Simulation summary

Task: estimate the r²SCAN result for ScMn2Pd9 [P4/mmm].
Answer: shear modulus of elasticity 59 GPa and elastic modulus (E) 157 GPa

Task: estimate the r2SCAN+rVV10 result for K6O2Se [P-31m].
Answer: shear modulus of elasticity 7 GPa and elastic modulus (E) 17 GPa